Calculated properties

| compound | symmetry | case | functional | nearest-neighbor Pd-N distance (charge state -2) [angstrom] | Pd dopant offset from the lattice site at q = -2 [angstrom] | nearest-neighbor Pd-N distance (charge state -3) [angstrom] | Pd dopant offset from the lattice site at q = -3 [angstrom] |
|---|---|---|---|---|---|---|---|
| Al7 B1 N8 | Cm | boron-site palladium (PdB), an ordered alloy | HSE06 hybrid DFT | 2.17 | 0.22 | 2.28 | 0.30 |